First-principles data

As on Si's site next to a vacancy of C in 4H-SiC (P63mc) (4H polytype, charge +2, spin 1/2, on the hexagonal site of C and the hexagonal site of Si, about C3v symmetry, nucleus: Si with 4 C at 1.88 to 1.91 Å, 6.16 Å from the atom with the most spin, mean of 3 alike) was studied in HSE06 (remark: the isotropic part lacks core polarization), where its isotropic hyperfine interaction with the ²⁹Si nucleus equals -10.3 MHz and its A_dip(²⁹Si) (A∥ = A_iso + 2A_dip) equals -1.00 MHz.
Within HSE06, substitutional Sn complexed with an interstitial C atom (Sn_Si–C_i) in diamond cubic elemental silicon (#227) (charge +1, spin 1/2, about Cs symmetry, nucleus: Si with 1 C at 1.82 Å and 3 Si at 2.34 to 2.40 Å, 1.82 Å from the atom with the most spin) (remark: sensitive to the k-mesh; rough, as it's sensitive to the k-mesh; the isotropic part lacks core polarization) is found to have an isotropic hyperfine interaction with the ²⁹Si nucleus of 29.7 MHz and an A_dip(²⁹Si) (A∥ = A_iso + 2A_dip) of -1.06 MHz.
As on Si's site in beta-Si3N4 (P63/m) (charge -2, spin 1/2, about C1 symmetry, nucleus: Si with 4 N at 1.70 to 1.76 Å, 2.91 Å from the atom with the most spin) was studied in r2SCAN on HSE06 geometries (remark: this charge is never the stable one; the isotropic part lacks core polarization), where its isotropic hyperfine interaction with the ²⁹Si nucleus equals -20.2 MHz and its A_dip(²⁹Si) (A∥ = A_iso + 2A_dip) equals -1.32 MHz.
An interstitial Ag atom (Ag_i) in α-quartz silicon(IV) oxide (#154) (charge +2, spin 1/2, about C2 symmetry, nucleus: Si with 4 O at 1.58 to 1.69 Å, 2.89 Å from the atom with the most spin, mean of 2 alike) was studied in PBEsol on HSE06 geometries (remark: the isotropic part lacks core polarization), where its isotropic hyperfine interaction with the ²⁹Si nucleus equals 5.11 MHz and its A_dip(²⁹Si) (A∥ = A_iso + 2A_dip) equals 0.41 MHz.